DFT results

| compound | system | theory | remark | mean bond length of OH bound to 4 cations (inside the film) [Å] | mean Bader charge of OH bound to 4 cations (inside the film) [e] | mean bond length of OH bound to 5 cations (inside the film) [Å] | mean Bader charge of OH bound to 5 cations (inside the film) [e] |
|---|---|---|---|---|---|---|---|
| a free-standing (0001) film of 4 cation layers cut from hexagonal (P-3m1) La2O3 | indexed on a 3.9 × 3.9 × 6.1 Å cell, 2×2 cell, with 5 HF taken up on each face per 53 Å² cell | r2SCAN+rVV10 | not checked against measurements; the film left that phase as it relaxed, and what it became depends on the search; the phase may yet survive in DFT | 2.66 | -0.77 | 2.71 | -0.78 |